First-principles data

We ran r2SCAN meta-GGA on La4Pd3O10 (space group C2/m) and found that its net spin moment is 0.06 μB per atom. When Sr3Ir (space group Cmcm) is calculated with rev-vdW-DF2, the net spin moment is 0.00 μB per atom. When HfTiS6 (space group Pm) is calculated with r2SCAN+rVV10, the net spin moment is 0.00 μB per atom. When Nd6Mg3O2N2Se6F2 (space group P-1) is calculated with r2SCAN meta-GGA (remark: 4f moments left out), the net spin moment is 0.00 μB per atom. When 1H-CaAlSi (space group P-6m2) is calculated with r2SCAN meta-GGA, the net spin moment is 0.00 μB per atom. When Sb8Se3S9 (space group P-1) is calculated with HSE06+D3, the net spin moment is 0.00 μB per atom. When Ca2Zr5O12 (space group P-1) is calculated with r2SCAN meta-GGA, the net spin moment is 0.00 μB per atom. We ran r2SCAN meta-GGA on KC5 (space group Pmmm) and found that its net spin moment is 0.00 μB per atom. We ran SCAN on HfO2 (space group R-3) and found that its net spin moment is 0.00 μB per atom. We ran r2SCAN meta-GGA on CoN (space group P42/mnm) and found that its net spin moment is 0.00 μB per atom. We ran r2SCANh on RbHfAsS (space group R3m) and found that its net spin moment is 0.00 μB per atom. We ran r2SCAN meta-GGA on CoGa2N3 (space group P-4m2) and found that its net spin moment is 0.00 μB per atom. We ran r2SCAN meta-GGA on Mg12Zn3TcTe16 (space group I-43m) (remark: the magnetic order is undecided) and found that its net spin moment is 0.16 μB per atom. We ran r2SCANh on Ag15Au2Ir15S32 (space group C2/m) and found that its net spin moment is 0.00 μB per atom. We ran r2SCAN+rVV10 on Li2MgSn2Se4 (space group R3m) and found that its net spin moment is 0.00 μB per atom. We ran r2SCAN meta-GGA on HoNi4As2 (space group P42/mnm) (remark: 4f moments left out) and found that its net spin moment is 0.00 μB per atom.